Calculated properties

At the r2SCAN molecular dynamics level, the recoil ejection of TiO from the surface of bare TiN(100) + 1.4 O/nm² (single trajectory, recoil energy 7.891 eV, whole TiO group kicked along the outward surface normal, 5 Ti–N bonds to the surface, group's Ti atom 1.66 Å below the topmost atom, 0.71 nm² cell, 0 K) shows a magnetic moment within the TiO's atomic spheres (at 10.48 fs) of 0.00 μB, a magnetic moment within the TiO's atomic spheres (at 22.87 fs) of 0.52 μB, a magnetic moment within the TiO's atomic spheres (at 38.42 fs) of 0.80 μB, a magnetic moment within the TiO's atomic spheres (at 58.07 fs) of 1.00 μB, a magnetic moment within the TiO's atomic spheres (at 86.14 fs) of 1.10 μB and a magnetic moment within the TiO's atomic spheres (at 119.82 fs) of 1.13 μB.